{"compound": "Rb3Mn2Br7", "space_group": "No. 139", "system": "neutral point defect v_Rb (12-fold site), supercell size: 24 atoms, reference: pure elements", "method": "HSE06", "remark": "not the ground state; doubtful: it includes the strain energy of another functional's geometry", "defect formation energy [eV]": 4.71}
{"compound": "KTaO3", "space_group": "C2/m", "system": "neutral Li interstitial, 30-atom cell, from the pure elements", "method": "r2SCAN", "defect formation energy [eV]": 0.49}
{"compound": "K2TiRuO6", "space_group": "No. 225", "system": "neutral point defect v_Ti, supercell size: 40 atoms, reference: pure elements", "method": "MACE-MPA-0 (machine-learned potential)", "defect formation energy [eV]": 10.62}
{"compound": "YNi4Cu8", "space_group": "No. 12", "system": "neutral point defect Ni_Cu (14-fold site), supercell size: 26 atoms, reference: pure elements", "method": "OFR2", "remark": "doubtful: it includes the strain energy of another functional's geometry", "defect formation energy [eV]": 0.00}
{"compound": "Ge2Si5C5Sn2", "space_group": "No. 160", "system": "neutral point defect Cu_i, supercell size: 42 atoms, reference: pure elements", "method": "BEEF-vdW", "remark": "doubtful: it includes the strain energy of another functional's geometry", "defect formation energy [eV]": 1.59}
{"compound": "TaV2Mn3", "space_group": "No. 123", "system": "neutral point defect B_i, supercell size: 24 atoms, reference: pure elements", "method": "AM05", "remark": "doubtful: it includes the strain energy of another functional's geometry", "defect formation energy [eV]": 1.44}
{"compound": "Y6Ge3Se2Te", "space_group": "No. 12", "system": "neutral point defect v_Se, supercell size: 36 atoms, reference: pure elements", "method": "r2SCAN+D3(BJ)-ATM", "defect formation energy [eV]": 5.12}
{"compound": "Ba4Sr5Ir", "space_group": "I4/mmm", "system": "neutral Ba vacancy, 30-atom cell, from the pure elements", "method": "OFR2", "remark": "doubtful: it includes the strain energy of another functional's geometry", "defect formation energy [eV]": 1.03}
{"compound": "SrAu4Sb", "space_group": "F-43m", "system": "neutral Au-on-Sb antisite, 24-atom cell, from the pure elements", "method": "r2SCAN", "defect formation energy [eV]": -0.32}
{"compound": "Zr2B", "space_group": "No. 160", "system": "neutral point defect v_Zr (site 2 of 4), Zr-rich environment, 24 atoms per supercell", "method": "r2SCAN+SOC", "remark": "doubtful: it includes the strain energy of another functional's geometry", "defect formation energy [eV]": 4.08}
{"compound": "MgCd3Hg4Te8", "space_group": "No. 6", "system": "neutral point defect v_Te (site 6 of 8), supercell size: 32 atoms, reference: pure elements", "method": "MACE-MPA-0 (machine-learned potential)", "defect formation energy [eV]": 1.83}
{"compound": "In6PAs2Sb3", "space_group": "No. 8", "system": "neutral point defect As_i, supercell size: 24 atoms, reference: pure elements", "method": "HSE06", "remark": "doubtful: it includes the strain energy of another functional's geometry", "defect formation energy [eV]": 2.20}